DFT results

With DFT-r2SCAN, we obtain for Te substituting for Ge at the Lomer dislocation in cubic germanium (Ge) [Fd3̄m, no. 227] (Burgers vector 1/2⟨110⟩, line along ⟨110⟩, glide plane (001), core structure: 5/7 ring, one defect per 16.1 Å of line) (remark: the crystal between the cell's cores is strongly sheared) a distance from Te to its nearest atom (at the core, charge +1) of 2.76 Å, a Löwdin charge of Te (at the core, charge +1) of 0.24 e, a Hirshfeld moment of Te (at the core, charge +1) of 0.04 μB, a distance of its best site from the core's centre (charge +1) of 2.8 Å and an excess Voronoi volume of its best site in the clean core (charge +1) of 22.3 %.
With DFT-r2SCAN, we obtain for Te on As's site at the Ga core of the perfect 60° dislocation in GaAs [F-43m] (Burgers vector 1/2⟨110⟩, line along ⟨110⟩, glide plane (111), core structure: glide set, with a 5/7 ring and a single period, one defect per 16.0 Å of line) a distance from Te to its nearest atom (in the bulk, charge +1) of 2.68 Å and a Löwdin charge of Te (in the bulk, charge +1) of 0.30 e.